First-principles data

At the DFT (PBE) level, Al16Pb7V6 (No. 225) shows a largest single-site spin moment (m_max) of 2.350 Bohr magnetons. At the DFT (PBEsol) level, Ba3MnO8V (No. 160) (on the lattice of Sr3VMnO8) shows a largest single-site spin moment (m_max) of 1.544 Bohr magnetons. According to HSEsol, O4TaV (No. 31) has a largest single-site spin moment (m_max) of 1.464 Bohr magnetons. At the DFT (r2SCAN) level, LiFeOF2 (C2/c) shows a largest single-site spin moment (m_max) of 4.200 Bohr magnetons.